DFT results

Task: estimate the DFT-LDA result for the (100) surface plane of scandium aluminum nitride (Sc3AlN4) (space group I4/mmm, tetragonal) (11.0 Å film).
Answer: electron affinity 3.7 eV